Calculated properties

Within r²SCAN, Sr2SnO4 (#64) (-2% biaxial strain in the (100) plane) is found to have a softest optical mode frequency at q = 0 (negative if unstable) of -25.43 1/cm.
Within LDA (VWN), BaTiAs2 (#194) (+3.6% biaxial strain in the (0001) plane) is found to have a calculated band gap E_g of 0.00 eV.
Within GGA-PBEsol, TiMo2Ga (#123) (remark: doubtful) is found to have an average electron speed at the Fermi level of 5.146 10⁵ m/s.
HfTaIn4 (#123) (-2% biaxial strain in the (001) plane) was studied in HISS+SOC, where its calculated band gap E_g equals 0.00 eV.
Cs2K2OCl2 (I4/mmm) was studied in DFT-LDA (remark: doubtful: it includes the strain energy of another functional's geometry), where its ΔH_f equals -1.76 eV atom⁻¹.
Y10ZnIn (I4/mmm) was studied in TM (remark: doubtful: it includes the strain energy of another functional's geometry), where its ΔH_f equals -0.12 eV atom⁻¹.
Within PBEsol+D3(BJ), BiNO2F6 (#65) (at 3 GPa) is found to have a softest optical mode frequency at q = 0 (negative if unstable) of -67.71 1/cm.
Sn2CP4 (#41) was studied in LAK (remark: doubtful: it includes the strain energy of another functional's geometry), where its ΔH_f equals 0.39 eV atom⁻¹.
Within r2SCAN+rVV10, Heusler MnCo2Ge (-4.5% biaxial strain in the (001) plane) is found to have a volume per atom of 11.0 Å³ per atom.
Within HSE, LuSbO4 (#65) is found to have a calculated min. direct gap of 3.065 eV and a harmonic average of the effective mass of holes over crystal directions of 2.134 m₀.
Rb2PdCl3Br (Amm2) was studied in GGA-PBEsol, where its one-third of the trace of the high-frequency dielectric tensor equals 2.829 and its static refractive index n(0) averaged over directions equals 1.682.
Within HSE03, BaTeSe2 (P4mm) (+1% biaxial strain in the (001) plane) (remark: doubtful: the k-mesh, or the interpolation on it, may be too coarse) is found to have a DOS within ~0.2 eV of E_F of 0.193 states/eV per atom.
ordered CaS0.8Se0.2 (#12) was studied in GGA-PBEsol, where its ΔH_f equals -2.19 eV atom⁻¹.
Within HISS, TiAg5 (P4/mmm) (remark: doubtful: a missing or small moment may come from starting with too little spin, or none) is found to have a DOS within ~0.2 eV of E_F of 0.441 states/eV per atom.
Within r²SCAN, Ge6S2Te3Se (Cm) (remark: doubtful: it relaxed to a cell whose proportions differ from the given one's by over 8%) is found to have an electron effective mass m* of 0.22 m₀.
RbAgSe (#194) was studied in MN15, where its calculated min. direct gap equals 2.281 eV.